| Crystal | Symmetry | Case | Method | Result |
|---|---|---|---|---|
| Ba<sub>4</sub>BiI<sub>5</sub> | Immm, #71 | - | r²SCAN | cell parameter a 5.239 angstrom; cell parameter along the b axis 9.454 angstrom; unit-cell parameter c 20.13 angstrom; calculated density 4.639 g/cm^3; nearest-neighbor distance averaged over all atoms 3.492 angstrom; shortest interatomic distance 3.460 angstrom |
| Cu2HgGeS2Te2 | Fmm2 | - | GGA-PBEsol | cell parameter a 8.190 angstrom; cell parameter along the b axis 8.220 angstrom; unit-cell parameter c 11.19 angstrom; calculated density 6.347 g/cm^3; nearest-neighbor distance averaged over all atoms 2.401 angstrom; shortest interatomic distance 2.289 angstrom |
| Sr2Bi2O7 | Imma | - | HSE | cell parameter a 7.774 angstrom; cell parameter along the b axis 10.78 angstrom; unit-cell parameter c 7.871 angstrom |
| Pd<sub>2</sub>ZnIn<sub>2</sub> | - | (100) thin film, ~10 Å thick, indexed on the ordered crystal's axes | GGA-PBEsol | cell parameter a 3.724 angstrom; cell parameter along the b axis 6.884 angstrom; nearest-neighbor distance averaged over all atoms 2.644 angstrom; thickness d from the bottommost to the topmost atom 9.137 angstrom |